Within r²SCAN molecular dynamics, the recoil ejection of Cu from the surface of initially adsorbate-free Cu(111) slab with H added at an areal density of 18.2 nm⁻² (kick along the outward normal to the Cu atom, which has 9 Cu-Cu and 3 Cu-H bonds to the surface and lies 0.85 Å below the highest atom, 0.66 nm² cell at 0 K, one trajectory after a recoil of 5.688 eV) is found to have a force pulling the Cu back (at 126.15 fs) of 0.72 eV/Å and a force pulling the Cu back (at 167.95 fs) of 0.24 eV/Å.